DFT results

Within SevenNet-0 (machine-learned potential), Cs2InBiI6 (R3) (+0.75% shear strain between [1-100] and [0001]) (remark: doubtful: it relaxed to a cell whose proportions differ from the given one's by over 8%) is found to have an energy relative to the unstrained structure of 0.030 meV atom⁻¹ and a shear stress τ of 0.031 GPa.

monoclinic Bi4STe5 (Cm) was studied in rev-vdW-DF2, where its m_h* (harmonic average over directions) equals 0.122 m_0.

rhombohedral Rb2K2MgBi2 (R-3m) (in the unit cell of Rb2K2CdBi2) was studied in r2SCAN meta-GGA, where its m_h* (harmonic average over directions) equals 1.413 m_0.

rhombohedral KSc2NbO6 (R3) was studied in DFT (PBEsol), where its median of the optical transition energies equals 7.380 eV.